DFT results

Calculations on a substitutional Zr impurity at the Pt site (ZrPt) in L12 CoPt3 (1 out of 24) with GGA-PBEsol yield a lattice constant a of 3.842 Å, an avg. dopant–NN distance (12 neighbors) of 2.731 Å and a ΔV/V (per-atom volumes) of 0.940 %.
Calculations on a neutral La-site vacancy (VLa) in cubic La4Ge3 [No. 220] (calculated in a cell of 28 atoms) with BLYP (remark: doubtful) yield a DOS near EF (about ±0.4 eV) of 0.740 states/eV per atom.